compound	method	remark	energy to replace one ruthenium atom with copper using the elemental solids as reservoirs [eV]	E_segr from a like site at 4.6 Å depth to this site (negative if exothermic) [eV]
Cu in place of one Ru atom 0.7 Å below the Ru(10-10) surface	r2SCAN+rVV10 on rescaled rev-vdW-DF2 geometries	the same calculation in rev-vdW-DF2 missed its lab check on pure metals	0.25	-0.60